formula	space group	functional	remark	result
MnTl2Br4Cl2	I4/mmm	r2SCAN+U+rVV10	-	electron mass m* in the basal (ab) plane 0.91 m₀; electron m* (∥ c) 0.83 m₀
C11H17NO5	P21	HSE06	-	computed minimum direct band gap 5.13 eV; computed energy gap including spin-orbit interaction 5.12 eV
PdIrVO6	P-31c	r2SCAN shifted to the HSE06 gap	-	ordinary index no at 589 nm (E ⊥ c) 2.45; refractive index for 589 nm light polarised parallel to the c-axis 2.42
SmNiGa2	Cmmm	r2SCAN	-	Vzz at the Ni nucleus -2.37 ×10²¹ V/m²; Ni quadrupolar asymmetry parameter ηQ 0.07; magnitude of the Ni quadrupole coupling constant 9.30 MHz; highest pure quadrupole resonance frequency of nickel 4.66 MHz
Nb2TiS6	C2/m	r2SCAN+rVV10	-	imaginary dielectric function ε2 (interband only) at 3 eV 3.3; imaginary dielectric function ε2 (interband only) at 5 eV 10
GdK3P2	Ibam	r2SCAN+rVV10	-	NN Gd–P separation 2.77 Å; NN K–P separation 3.19 Å
C6H8Cl3NO	P21/c	r2SCAN+rVV10	-	m*_DOS (electrons) 5.8 m₀; effective density of states in the conduction band at 300 K 3.5e+20 per cm³; energy separation to the next conduction band 0.00 eV; effective mass of holes 3.4 m₀; mdh* 4.8 m₀; Nv at 300 K 2.6e+20 per cm³
Ca4AsP2	I-42d	r2SCAN	-	average QTAIM atomic volume of Ca 14.2 Å³; average QTAIM atomic volume of As 38.5 Å³; average QTAIM atomic volume of P 36.9 Å³
Sn2Sb	I4/mmm	r2SCAN+rVV10	-	N_5s(EF) of Sn in states/(eV·Sn atom) 0.059; N_5p(EF) of Sn in states/(eV·Sn atom) 0.38; N_5s(EF) of Sb in states/(eV·Sb atom) 0.033; N_5p(EF) of Sb in states/(eV·Sb atom) 0.43
D03 Fe3Co	Fm-3m	r2SCAN	-	magnetic moment on the cobalt atom 1.95 μ_B
Li3HoBiSb	P3m1	HSE06	4f levels left out	computed bandgap energy 0.1 eV
SbSeI (antimony selenoiodide)	Pnma	r2SCAN+rVV10	-	energy spacing of the two uppermost valence bands 0.00 eV
Pd9Au2Sb	P4/mmm	r2SCAN	-	average Pd Bader charge -0.04 e; average Au Bader charge -0.17 e; average Sb Bader charge 0.73 e
SnIn3Zn	P21/c	r2SCAN	-	5s-projected electron count per Sn site in the occupied bands 1.5; mean energy of the filled tin 5s states measured from the Fermi level -6.79 eV; 5p-projected electron count per Sn site in the occupied bands 2.5; mean energy of the filled tin 5p states measured from the Fermi level -3.01 eV
AlAuSe2	P21/m	r2SCAN+rVV10	-	average QTAIM atomic volume of Au 24.2 Å³; average QTAIM atomic volume of Al 6.2 Å³; average QTAIM atomic volume of Se 34.3 Å³
CsCl-type LaAg	Pm-3m	r2SCAN	-	NN La–Ag separation 3.31 Å
Al2InPt2PdZr3	Amm2	r2SCAN	-	average interband ε₂ between 800 and 2500 nm 26
MoBi2O6	Pca21	r2SCAN	-	Vzz at the Mo nucleus -18.7 ×10²¹ V/m²; Mo quadrupolar asymmetry parameter ηQ 0.31; magnitude of the Mo quadrupole coupling constant 9.94 MHz; highest pure quadrupole resonance frequency of molybdenum 2.93 MHz
Sn2RhNiSr	P4/nmm	r2SCAN	-	heat of formation -0.6 eV atom⁻¹
Zn4CoO5	P3m1	r2SCAN+U shifted to the HSE06 gap	-	ordinary index no at 589 nm (E ⊥ c) 2.13; refractive index for 589 nm light polarised parallel to the c-axis 2.11
IrRhCrW	Pmmm	r2SCAN	-	absorption cross section per unit volume of a small sphere in water from 400 to 700 nm 7.9 μm²/μm³; absorption cross section per unit volume of a small sphere in water from 700 to 1350 nm 2.7 μm²/μm³
PaOTeI	R3m	r2SCAN + SOC	-	valence-band spin splitting Δv 0.00 meV; valence-band spin-splitting constant 0.06 eV Å; conduction-electron spin splitting 37 meV
PdAg	P-6m2	r2SCAN	-	perceptual lightness L* 78; CIELAB red-green coordinate a* 4; CIE b* 0.00; CIELAB chroma C* 4
Pt3LaSi	I4mm	r2SCAN	-	real part of the dielectric function at 633 nm 1.4; imaginary permittivity ε″ at 633 nm 18